Calculated properties

When CaO2 (space group Cmcm) is calculated with rVV10, the calculated E_gap is 2.31 eV.
When CuSe₂Y (space group P3m1, No. 156) is calculated with M11, the calculated minimum direct energy gap is 7.341 eV.